Ta2N (space group P-31m), Na migration by the interstitial mechanism by RPBE on r2SCAN geometries (remark: not checked against measurements) -> Em in the (001) plane 0.66 eV, 3D migration barrier 1.14 eV, transition-state solution energy of Na, highest saddle, vs. elemental bulk Na 9.40 eV
diffusion of the pair of substitutional Zn and a vacancy on Si sites along the (131) twin boundary in C54 TiSi2, with a the shortest axis and c the longest by RPBE (remark: not checked against measurements) -> Em along [10-1] 1.30 eV, Em (in-plane, ⊥ [10-1]) 1.67 eV, minimum migration barrier over directions, relative to the bulk value 0.44 eV, migration barrier in the easiest direction minus the bulk's, plus the segregation energy -1.02 eV
diffusion of the pair of substitutional Sb and a vacancy on Si sites along the (103)[010] symmetric tilt grain boundary in C11b MoSi2 by RPBE (remark: not checked against measurements) -> Em along [010] 1.55 eV, Em along [-301] 2.35 eV, minimum migration barrier over directions, relative to the bulk value 0.66 eV, migration barrier in the easiest direction minus the bulk's, plus the segregation energy -0.56 eV
NbAl3 (space group I4/mmm), V migration by the vacancy mechanism, on Al's site, paired with a vacancy of Al by RPBE on r2SCAN geometries (remark: not checked against measurements; an upper bound; activation energies built on it missed their lab check) -> Em in the (001) plane 1.20 eV, upper bound on the barrier to 3D long-range migration, Em 1.41 eV, highest saddle-point energy for solute jumps, relative to the most stable solute–vacancy pair 0.89 eV